Calculated properties

r²SCAN gives an In atom (neighbours O at 2.07, 2.13, 2.15, 2.16 and 2.21 Å; nearest metal Ga at 3.18 Å; 4.75 Å from the defect) at an O vacancy (charge +1; the missing O was bonded to 2 Ga and 1 Zn; nearest metals Ga at 1.8 Å, Ga at 1.8 Å, Zn at 2.1 Å, Zn at 2.9 Å and Zn at 3.6 Å) in reduced-density amorphous InGaZnO4 (ρ = 5.24 g cm⁻³) (remark: not checked against measurements; a learned potential made the glass; the structure isn't a minimum in HSE06; this method's Ga and In couplings were 30 to 70% too small in two measured radicals; the isotropic part lacks core polarization; this form is never the stable one in HSE06) an isotropic hyperfine constant A_iso of ¹¹⁵In of 69.0 MHz, a ¹¹⁵In hyperfine coupling tensor principal component (smallest in magnitude) of 67.8 MHz, an intermediate-magnitude principal value of the ¹¹⁵In hyperfine tensor of 68.0 MHz and an A_max(¹¹⁵In) (hyperfine principal value of largest magnitude) of 71.2 MHz.
HSE06 on r2SCAN geometries predicts that an In atom (neighbours O at 2.06, 2.11, 2.14, 2.17 and 2.30 Å; nearest metal Ga at 2.92 Å; 2.34 Å from the defect) at an O vacancy (charge +1; the missing O was bonded to 3 In and 1 Ga; nearest metals Ga at 2.1 Å, In at 2.1 Å, In at 2.3 Å, In at 2.5 Å and Ga at 3.3 Å) in amorphous In-Ga oxide (In:Ga = 1:1) (remark: not checked against measurements; a learned potential made the glass; this method's Ga and In couplings were 30 to 70% too small in two measured radicals; the isotropic part lacks core polarization; this form is never the stable one in HSE06) has an isotropic hyperfine constant A_iso of ¹¹⁵In of 337 MHz, a ¹¹⁵In hyperfine coupling tensor principal component (smallest in magnitude) of 323 MHz, an intermediate-magnitude principal value of the ¹¹⁵In hyperfine tensor of 325 MHz and an A_max(¹¹⁵In) (hyperfine principal value of largest magnitude) of 364 MHz.
HSE06 on r2SCAN geometries predicts that an In atom (neighbours O at 2.11, 2.15, 2.19, 2.23, 2.25 and 2.49 Å; nearest metal Ga at 3.20 Å; 4.5 Å from the defect) at an O vacancy holding one H (charge 0; as H on metal; the missing O was bonded to 1 In, 1 Ga and 1 Zn; nearest metals Ga at 1.8 Å, In at 2.1 Å, Zn at 2.5 Å, Ga at 2.9 Å and Zn at 3.1 Å) in amorphous In-Ga-Zn oxide (In:Ga:Zn = 1:2:1) (remark: not checked against measurements; a learned potential made the glass; it may ionize in a larger cell; this method's Ga and In couplings were 30 to 70% too small in two measured radicals; the isotropic part lacks core polarization; this form is never the stable one in HSE06) has an isotropic hyperfine constant A_iso of ¹¹⁵In of 202 MHz, a ¹¹⁵In hyperfine coupling tensor principal component (smallest in magnitude) of 198 MHz, an intermediate-magnitude principal value of the ¹¹⁵In hyperfine tensor of 199 MHz and an A_max(¹¹⁵In) (hyperfine principal value of largest magnitude) of 209 MHz.
r²SCAN gives an In atom (neighbours O at 2.09, 2.12 and 2.13 Å; nearest metal Zn at 2.94 Å; 2.29 Å from the defect) with the most spin in its sphere at an O vacancy holding one H (charge 0; as H on metal; the missing O was bonded to 2 In and 2 Zn; nearest metals Zn at 1.9 Å, Zn at 2.1 Å, In at 2.1 Å, In at 2.3 Å and In at 3.7 Å) in amorphous multicomponent oxide with In, Ga and Zn cations in a mole ratio of 5:1:6 (remark: not checked against measurements; a learned potential made the glass; this method's Ga and In couplings were 30 to 70% too small in two measured radicals; the isotropic part lacks core polarization; this form is never the stable one in HSE06) an isotropic hyperfine constant A_iso of ¹¹⁵In of 1744 MHz, a ¹¹⁵In hyperfine coupling tensor principal component (smallest in magnitude) of 1683 MHz, an intermediate-magnitude principal value of the ¹¹⁵In hyperfine tensor of 1689 MHz and an A_max(¹¹⁵In) (hyperfine principal value of largest magnitude) of 1859 MHz.
LAK on r2SCAN geometries predicts that an In atom (neighbours O at 2.09, 2.18, 2.20 and 2.42 Å; nearest metal Ga at 3.09 Å; 2.07 Å from the defect) with the most spin in its sphere at an O vacancy (charge +1; the missing O was bonded to 1 In and 2 Ga; nearest metals In at 2.1 Å, Ga at 2.3 Å, Ga at 2.4 Å, In at 3.1 Å and Ga at 3.5 Å) in amorphous In-Ga oxide (In:Ga = 1:2) (remark: not checked against measurements; a learned potential made the glass; the isotropic part lacks core polarization; this form is never the stable one in HSE06) has an isotropic hyperfine constant A_iso of ¹¹⁵In of 6302 MHz, a ¹¹⁵In hyperfine coupling tensor principal component (smallest in magnitude) of 6209 MHz, an intermediate-magnitude principal value of the ¹¹⁵In hyperfine tensor of 6215 MHz and an A_max(¹¹⁵In) (hyperfine principal value of largest magnitude) of 6481 MHz.